Simulation summary

- AgLi2LaP2 in P-3m1: HSE06 density ρ 4.933 g/cm³, ⟨dNN⟩ 2.656 Å, length of lattice vector a 4.270 Å, cell length c 6.879 Å, average Ag-site bond length (12 nearest neighbors) 2.815 Å
- Ca2ZnAl3 in R-3m: r2SCAN density ρ 3.022 g/cm³, ⟨dNN⟩ 2.948 Å, length of lattice vector a 5.637 Å, cell length c 13.57 Å, average Zn-site bond length (6 nearest neighbors) 2.786 Å
- Mn5As in Cmmm: PBEsol (remark: doubtful) density ρ 8.663 g/cm³, ⟨dNN⟩ 2.435 Å, length of lattice vector a 3.623 Å, lattice parameter b 10.24 Å, cell length c 3.614 Å, average Mn-site bond length (12 nearest neighbors) 2.505 Å
- ZrTaNb in P3m1: PBEsol density ρ 10.71 g/cm³, ⟨dNN⟩ 2.846 Å, length of lattice vector a 4.704 Å, cell length c 2.955 Å, average Zr-site bond length (14 nearest neighbors) 3.090 Å
- ZnHgTe2 in P-4m2: r2SCAN density ρ 6.793 g/cm³, ⟨dNN⟩ 2.707 Å, length of lattice vector a 4.471 Å, cell length c 6.374 Å, average Zn-site bond length (4 nearest neighbors) 2.667 Å
- InGa4Sb3As2 in R3m: r2SCAN density ρ 5.460 g/cm³, ⟨dNN⟩ 2.579 Å, length of lattice vector a 4.270 Å, cell length c 52.51 Å, average Sb-site bond length (4 nearest neighbors) 2.664 Å
- In2PSb in C2/m: PBEsol density ρ 6.669 g/cm³, ⟨dNN⟩ 2.807 Å, length of lattice vector a 6.818 Å, lattice parameter b 3.924 Å, cell length c 7.462 Å, β (conventional cell) 107.5 deg
- Pb3Ge7 in R3m: r2SCAN density ρ 6.796 g/cm³, ⟨dNN⟩ 2.571 Å, length of lattice vector a 3.964 Å, cell length c 60.85 Å, average Pb-site bond length (4 nearest neighbors) 3.254 Å
- Hf2ZrPbSe8 in P3m1: r2SCAN+D3(BJ) density ρ 6.848 g/cm³, ⟨dNN⟩ 2.707 Å, length of lattice vector a 3.806 Å, cell length c 24.88 Å, average Pb-site bond length (6 nearest neighbors) 2.777 Å
- Cs2CaBr2I2 in I4/mmm: r2SCAN density ρ 3.799 g/cm³, ⟨dNN⟩ 3.228 Å, length of lattice vector a 5.713 Å, cell length c 19.27 Å, mean nearest-neighbour (NN) distance of bromine for a coordination number of 2 2.857 Å
- LaPtAuIn in R3m: r2SCAN density ρ 11.55 g/cm³, ⟨dNN⟩ 2.861 Å, length of lattice vector a 4.735 Å, cell length c 14.35 Å, average La-site bond length (14 nearest neighbors) 3.380 Å
- TiPS in Immm: r2SCAN density ρ 3.973 g/cm³, ⟨dNN⟩ 2.394 Å, length of lattice vector a 3.347 Å, lattice parameter b 4.731 Å, cell length c 11.71 Å, average S-site bond length (4 nearest neighbors) 2.511 Å
- CsTlCaBrI3 in Imm2: HSE06 density ρ 4.278 g/cm³, ⟨dNN⟩ 3.167 Å, length of lattice vector a 5.639 Å, lattice parameter b 6.126 Å, cell length c 18.83 Å, average Tl-site bond length (9 nearest neighbors) 4.028 Å
- Mo3AsP2 in R32: r2SCAN density ρ 7.831 g/cm³, ⟨dNN⟩ 2.471 Å, length of lattice vector a 5.676 Å, cell length c 9.683 Å, mean nearest-neighbour (NN) distance of phosphorus for a coordination number of 6 2.478 Å, mean nearest-neighbour (NN) distance of arsenic for a coordination number of 6 2.507 Å
- SnGe3S2Se6 in Pm: r2SCAN+D3(BJ) density ρ 5.250 g/cm³, ⟨dNN⟩ 2.516 Å, length of lattice vector a 6.251 Å, lattice parameter b 3.611 Å, cell length c 12.26 Å, β (conventional cell) 90.29 deg
- Cd2HgS3 in Cmc2_1: r2SCAN density ρ 5.636 g/cm³, ⟨dNN⟩ 2.547 Å, length of lattice vector a 12.51 Å, lattice parameter b 7.227 Å, cell length c 6.798 Å, average S-site bond length (4 nearest neighbors) 2.553 Å